Calculated properties

dicopper sulfide (No. 4); r²SCAN; average Bader volume per Cu atom 14.1 Å³; average Bader volume per S atom 20.8 Å³